Simulation summary

Fe<sub>2</sub>STe, ultrathin sheet, +4.8% uniaxial strain in its plane, at right angles to a shortest lattice vector
functional: MACE-MPA-0 (machine-learned potential)
energy relative to the unstrained structure: 8.019 meV per atom
σ<sub>2D</sub> (uniaxial, tensile positive): 1.567 N/m

Ge<sub>5</sub>Si<sub>2</sub>C (P3m1), -3% uniaxial strain along [11-20]
functional: GFN1-xTB (tight binding)
volume: 21.5 A^3/atom

WMoS<sub>4</sub> (R3m), +1% uniaxial strain along [11-20]
functional: SevenNet-l3i5+D3(BJ) (machine-learned potential)
volume: 17.4 A^3/atom

L10 PdPt
functional: EAM (force field)
remark: without LO-TO splitting
highest optical phonon frequency at Γ: 194 cm⁻¹